Computed values

According to DFT (r2SCAN), a (001)-oriented CoRuP$_2$ surface (P2$_1$/m) (thickness t = 11.5 Å) (remark: doubtful) has a density of states within about 0.2 eV of the Fermi level of 0.441 states/eV per atom. At the optPBE-vdW level, NbVO$_5$ (P4/nmm) (remark: doubtful: it includes the strain energy of another functional's geometry) shows a formation energy of -2.7 eV/atom.